DFT results

| Compound | Space group | Case | Theory | Remark | Effective mass of electrons [m_0] |
|---|---|---|---|---|---|
| monoclinic AlInN5Sc3 | #10 | - | LDA | doubtful | 0.49 |
| AlInGa2Sb4 | P-42m | - | r2SCAN | - | 0.04 |
| monoclinic Mg3S2Se3TeZn3 | #6 | - | LDA | - | 0.14 |
| 2H-Te2W | - | 2D form, 4-layer | MS2 | - | 0.43 |